Simulation summary

| Crystal | Case | Theory | Remark | Result |
|---|---|---|---|---|
| a-Al2O3 slab with 7.2 surface OH per nm² | reaction Mo(cht)(CO)3 → Mo(cht)(CO)2* + CO (Mo(cht)(CO)3 = tricarbonyl(cycloheptatriene)molybdenum) at a full inhibitor layer of (dimethylamino)trimethylsilane (bound by SiMe3(NMe2) + H* → SiC3H9* + C2H7N; 2.7 per nm²), less one molecule per cell,, surface cell area 1.11 nm² | ωB97M-V//r2SCAN+rVV10 | not checked against measurements; an unconfirmed saddle; one patch of a glass that a learned potential made; the slab has a lower form | transition-state energy referenced to the reactants at infinite separation 0.40 eV; energy barrier with respect to the adsorbed state 1.50 eV; transition-state destabilization by the inhibitor (positive if raised), inhibited minus uninhibited surface at their respective best sites 0.22 eV |
| a-SiO2 | reaction Si-O + HBr → Si-Br + H-O of one molecule with one Si-O bond, one site chosen for a low-lying TS, d(Si–O) = 1.63 Å, ∠Si–O–Si = 122°, 4 O on the attacked Si, 2 Si on the leaving O | r2SCAN on r2SCAN+rVV10 geometries | barely checked against measurements; a learned potential made the glass; probably about 0.2 eV too low, to judge by coupled cluster on molecules | TS energy (relative to the isolated molecule and bare glass) 1.02 eV; energy barrier relative to the most stable pre-reaction complex at the bond 1.24 eV |
| bare Ru(0001) | reaction HfCp(NMe2)3 → C11H22HfN3* + H* (by C-H scission; HfCp(NMe2)3 = (cyclopentadienyl)tris(dimethylamido)hafnium) at a full inhibitor layer of trimethoxy(propyl)silane (bound by Si(nPr)(OMe)3 → SiC6H15O3* + ½ H2; 1.9 per nm²), 1.57 nm² cell | r2SCAN+rVV10 | not checked against measurements; an unconfirmed saddle; the inhibitors move aside, over an unknown barrier | transition-state energy referenced to the reactants at infinite separation 0.96 eV; energy barrier with respect to the adsorbed state 1.75 eV; transition-state destabilization by the inhibitor (positive if raised), inhibited minus uninhibited surface at their respective best sites 4.01 eV |
| clean (110) surface of molybdenum | reaction Hf(NMe2)4 → C8H23HfN4* + H* (by C-H scission; Hf(NMe2)4 = tetrakis(dimethylamido)hafnium) at a full inhibitor layer of (dimethylamino)trimethylsilane (bound by SiMe3(NMe2) → SiC5H14N* + ½ H2; 2.0 per nm²), surface cell area 1.54 nm² | r2SCAN+rVV10 | not checked against measurements; an unconfirmed saddle; the inhibitors move aside, over an unknown barrier | transition-state energy referenced to the reactants at infinite separation 0.44 eV; energy barrier with respect to the adsorbed state 1.07 eV; transition-state destabilization by the inhibitor (positive if raised), inhibited minus uninhibited surface at their respective best sites 3.68 eV |
| clean (110) surface of tungsten | reaction [C2H5S]* + Mo(CO)6 → [C2H5S]Mo(CO)5* + CO at a full inhibitor layer of ethanethiol (bound by EtSH → C2H5S* + ½ H2; 6.1 per nm²), surface cell area 1.48 nm² | rev-vdW-DF2//r2SCAN+rVV10 | not checked against measurements; from a constrained structure, not a true saddle | transition-state energy referenced to the reactants at infinite separation 4.43 eV; energy barrier with respect to the adsorbed state 4.69 eV |
| a-HfO2 slab with 6.7 surface OH per nm² | reaction O-H* + HfCp2Cl2 → O-Hf(C5H5)Cl2* + CpH (HfCp2Cl2 = dichlorobis(cyclopentadienyl)hafnium) at a full inhibitor layer of bis(dimethylamino)dimethylsilane (bound by SiMe2(NMe2)2 + H* → SiC4H12N* + C2H7N; 1.7 per nm²), less one molecule per cell,, surface cell area 1.19 nm² | HSE06-D3(BJ)//r2SCAN+rVV10 | not checked against measurements; from a constrained structure, not a true saddle; one patch of a glass that a learned potential made | transition-state energy referenced to the reactants at infinite separation 0.77 eV; energy barrier with respect to the adsorbed state 2.38 eV; transition-state destabilization by the inhibitor (positive if raised), inhibited minus uninhibited surface at their respective best sites 1.60 eV |
| bare Cu(111) | reaction Hf(NEtMe)4 → C12H31HfN4* + H* (by C-H scission; Hf(NEtMe)4 = tetrakis(ethylmethylamido)hafnium) at a full inhibitor layer of pyridine (bound by pyridine → C5H4N* + ½ H2; 4.7 per nm²), 1.48 nm² cell | rev-vdW-DF2//r2SCAN+rVV10 | not checked against measurements; a higher saddle may lie on the way; the inhibitors move aside, over an unknown barrier | transition-state energy referenced to the reactants at infinite separation 2.24 eV; energy barrier with respect to the adsorbed state 2.88 eV; transition-state destabilization by the inhibitor (positive if raised), inhibited minus uninhibited surface at their respective best sites 3.00 eV |
| amorphous Si3N4 film surface with NH2 and NH site densities of 4.3 and 4.3 nm⁻², respectively | reaction N-H* + Hf(NMe2)4 → N-Hf(NMe2)3* + HNMe2 (Hf(NMe2)4 = tetrakis(dimethylamido)hafnium) at a full inhibitor layer of trichloro(propyl)silane (bound by Si(nPr)Cl3 + H* → SiC3H7Cl2* + HCl; 2.6 per nm²), less one molecule per cell,, surface cell area 1.16 nm² | HSE06-D3(BJ)//r2SCAN+rVV10 | not checked against measurements; its edge-sharing tetrahedra may be unusually reactive; one patch of a glass that a learned potential made; the slab has a lower form | transition-state energy referenced to the reactants at infinite separation 0.45 eV; energy barrier with respect to the adsorbed state 1.14 eV; transition-state destabilization by the inhibitor (positive if raised), inhibited minus uninhibited surface at their respective best sites 1.38 eV; E(adsorbed products) − E(separated reactants) 0.11 eV; ΔEr for non-interacting reactants going to non-interacting products 0.01 eV |
| hydroxylated m-ZrO2(-111) slab carrying 4.5 bridging OH per nm² | reaction [C4H10O3P]H* + Ru(EtCp)2 → [C4H10O3P]Ru(EtCp)* + EtCpH (Ru(EtCp)2 = bis(ethylcyclopentadienyl)ruthenium) at a full inhibitor layer of butylphosphonic acid (bound by BuPO3H2 + OH* → PC4H10O3* + H2O; 4.5 per nm²), surface cell area 1.33 nm² | ωB97M-V//r2SCAN+rVV10 | not checked against measurements; the reference layer relaxed to a lower form | transition-state energy referenced to the reactants at infinite separation 2.32 eV; energy barrier with respect to the adsorbed state 3.30 eV; E(adsorbed products) − E(separated reactants) 1.33 eV; ΔEr for non-interacting reactants going to non-interacting products 2.28 eV |